First-principles data

Compound & Case & Theory & Remark & EB(C 1s) (adsorbate-free surface E_vac = 0, calibrated to one experimental line) [eV] \\
\hline
OH-terminated α-cristobalite SiO2(101) bearing 4.9 single Si–OH groups per square nanometer & C atom (in C6H18SbSi2Sn; bonded to 3 H and Si; one of 6 alike) of the adsorbed product of the step O-SnCl* + Sb(SiMe3)3 → O-Sn(Sb(SiMe3)2)* + SiMe3Cl (earlier: SnCl2 binds at O-H and loses Cl as HCl), adsorption density 0.61 nm⁻² & PBEsol ΔSCF on r2SCAN+rVV10 geometries & its lab check passed, but had no case like this; the product may have lower forms; less sure, as electrons probably drifted into a level that the hole pulls down & 289.39 \\